Task: estimate the r²SCAN result for CdSiSe2S [C2221].
Answer: V/N 26.6 Å^3/atom

Task: estimate the r2SCAN+rVV10 result for tetragonal GaAlBi$_2$ [I$\bar{4}$2d].
Answer: E$_f$ 0.02 eV/atom

Task: estimate the HSE06 result for B4As3P [P-43m].
Answer: V/N 13.1 Å^3/atom

Q: What does HSE06 give for monoclinic Li$_2$GeSe$_2$ [P2$_1$/m]?
A: The computed E$_{gap}$ is 1.08 eV.

Q: What does r2SCAN, averaged at 300 K, over all directions give for rhombohedral CdIn$_2$TiO$_6$ [R3]?
A: The average hole effective mass is 3.69 m0.

Task: estimate the linear response in r2SCAN result for CoNi2CuSi4 [R-3m] (spin-orbit: if heavy).
Answer: λ$_{ep}$ (r2SCAN, with any SOC correction) 0.30

Q: What does r2SCAN+rVV10 with the gap of HSE06, with independent particles give for rhombohedral Sc$_7$InSn$_4$Se$_{16}$ [R3m]?
A: The film k at 365 nm is 2.11 and the film refractive index at 365 nm is 4.27.

Q: What does optB86b-vdW give for tetragonal Tl$_2$In [I4/mmm]?
A: The V/N is 29.0 Å^3/atom.

Task: estimate the r²SCAN result for Ce2Ta3Nb3S12 [R32] (temperature: 300) (remark: without scattering by spins).
Answer: largest eigenvalue of κ$_{lat}$ (r2SCAN, phonon BTE, T = 300 K) 14.25 W/(m·K), isotropic average of the lattice thermal conductivity tensor at 300 K without isotopic disorder (phonon Boltzmann equation, r2SCAN meta-GGA) 11.02 W/(m·K), κ$_{ph}$,a (300 K, r2SCAN BTE) 14.25 W/(m·K), κ$_{ph}$(300 K) parallel to b from the Peierls–Boltzmann equation at the r²SCAN level 14.25 W/(m·K) and lattice thermal conductivity along [001] at 300 K obtained by solving the BTE with r2SCAN force constants 3.98 W/(m·K)

Task: estimate the G0W0 with the Wannier-Mott model (from r2SCAN) result for tetragonal ZnBe$_3$Se$_4$ [I$\bar{4}$2m] (remark: with the binding by the Wannier-Mott model).
Answer: computed optical bandgap at the G0W0/BSE level 4.09 eV and lowest direct excitonic transition energy from G₀W₀ and the Bethe–Salpeter equation 4.09 eV

Q: What does rev-vdW-DF2 give for Sn4Ge4SeS7 [P21]?
A: The net magnetization is 0.00 μ_B/atom.

Q: What does r2SCAN+D4 give for trigonal MgHfTe$_2$Br$_2$ [P$\bar{3}$m1]?
A: The E$_f$ is -1.35 eV/atom.

Q: What does r2SCAN+rVV10 give for rhombohedral KIn$_2$Sb$_2$ [R$\bar{3}$m]?
A: The incompressibility is 29 GPa.

Task: estimate the r²SCAN result for monoclinic NiPd$_3$Si$_4$ [P2$_1$/m].
Answer: net magnetization 0.00 μ_B/atom

Task: estimate the r²SCAN result for a (113)-oriented tetragonal TaMo surface [P4/nmm].
Answer: surface energy γ 3.21 J/m2

Task: estimate the r²SCAN result for tetragonal Ta$_2$Ni$_2$InGa [P$\bar{4}$m2].
Answer: net magnetization 0.00 μ_B/atom

Task: estimate the r²SCAN result for a (012)-oriented orthorhombic Cs$_3$VO$_4$ surface [Pmmn].
Answer: surface energy γ 0.22 J/m2

Q: What does r2SCAN+rVV10 give for a (02$\bar{2}$1)-oriented rhombohedral CdIn surface [R$\bar{3}$m]?
A: The WF is 4.03 eV.

Task: estimate the the Boltzmann equation for a metal (on r2SCAN's electron-phonon coupling, with PBEsol's spin-orbit correction) result for rhombohedral WB$_2$ [R$\bar{3}$m] (spin-orbit: if heavy).
Answer: r2SCAN electron-phonon resistivity at 300 K, SOC-corrected where applicable 8.94 μΩ·cm, r2SCAN electron-phonon resistivity at 300 K in the lowest-resistivity direction, including any SOC correction 5.12 μΩ·cm, resistivity anisotropy ρ$_{max}$/ρ$_{min}$ (r2SCAN, with any spin-orbit correction) 2.78, electron mean free path λ at 300 K (r2SCAN, with any SOC correction) 34.6 nm, Drude scattering time τ at 300 K 42.7 fs and electrical resistivity of a square nanowire 8 nm wide at 300 K (r2SCAN, with any SOC correction) 21.9 μΩ·cm

Q: What does r²SCAN give for the (101) surface of Si7As5 [P2/m]?
A: The surface energy γ is 0.25 J/m2.

Q: What does r²SCAN give for tetragonal HfMn$_2$Co$_4$Si [P4/mmm]?
A: The maximum local magnetic moment is 3.32 μ_B, the μ_0M_s is 1.20 T, the absolute value of the spin polarization at E$_F$ is 73 % and the energy by which FM order is favored over the best competing order is 210 meV per magnetic atom.

Q: What does HSE06+D3 give for Ge6Sb3As [Pm]?
A: The E$_f$ is 0.09 eV/atom.

Task: estimate the r²SCAN result for hexagonal La$_5$Si$_3$O$_{13}$ [P6$_3$/m].
Answer: maximum local magnetic moment 0.17 μ_B, μ_0M_s 0.00 T and energy by which FM order is favored over the best competing order -2 meV per magnetic atom

Q: What does r2SCAN+rVV10 give for CsAg3Hg2SnAs4Se12 [P1]?
A: The V/N is 28.2 Å^3/atom.